PBEsol gives tungsten triselenide (WSe3) (P6/mmm) a D(E) averaged from about 0.4 eV below to about 0.4 eV above EF of 0.712 states/eV per atom.
PBEsol gives RuCoIrPtSi8 (Pmm2) (ε_biax = +1.2% in the (001) plane) a D(E) averaged from about 0.4 eV below to about 0.4 eV above EF of 0.312 states/eV per atom.
PBEsol gives Co3NiFe8 (Pm-3m) a D(E) averaged from about 0.4 eV below to about 0.4 eV above EF of 0.887 states/eV per atom, a spin polarization near the Fermi level of -53.39 %, a Hill-averaged shear modulus GH of 22.30 GPa, a VRH-averaged elastic modulus E of 64.06 GPa, an elastic constant C11 of 209.5 GPa and an elastic constant C12 of 147.1 GPa.
r2SCAN+rVV10 predicts that TiMo2TaTe8 (Pmm2) has a D(E) averaged from about 0.4 eV below to about 0.4 eV above EF of 0.554 states/eV per atom.
r²SCAN gives PbSiGe2 (P3m1) (+1.6% biaxial strain in the (0001) plane, other dimensions held) a D(E) averaged from about 0.4 eV below to about 0.4 eV above EF of 0.141 states/eV per atom.
r²SCAN predicts that PdAu4Cu3Sn4 (C2/m) (at 3 GPa) has a D(E) averaged from about 0.4 eV below to about 0.4 eV above EF of 0.305 states/eV per atom.
r²SCAN predicts that ordered W0.5Mo0.5N (P-3m1) (ε_biax = +2% in the (11-20) plane) has a D(E) averaged from about 0.4 eV below to about 0.4 eV above EF of 0.471 states/eV per atom, a strain energy Es of 18.06 meV/atom and a direction-averaged in-plane stress σip (positive for tension) of 14.41 GPa.
revTPSS gives NiCu7In4 (P-3m1) a D(E) averaged from about 0.4 eV below to about 0.4 eV above EF of 0.266 states/eV per atom.
r²SCAN predicts that ordered Ge0.5Si4.5C (Cm) (ε_biax = +1.5% in the (010) plane) has a D(E) averaged from about 0.4 eV below to about 0.4 eV above EF of 0.097 states/eV per atom, a strain energy Es of 6.026 meV/atom and a direction-averaged in-plane stress σip (positive for tension) of 3.806 GPa.
r²SCAN gives MnPBr (Pca21) (non-spin-polarized) (remark: doubtful) a D(E) averaged from about 0.4 eV below to about 0.4 eV above EF of 1.208 states/eV per atom.
PBE predicts that HfAuGa (P-6m2) has a D(E) averaged from about 0.4 eV below to about 0.4 eV above EF of 0.478 states/eV per atom.
LDA predicts that TaMo3N2 (C2/m) has a D(E) averaged from about 0.4 eV below to about 0.4 eV above EF of 0.508 states/eV per atom.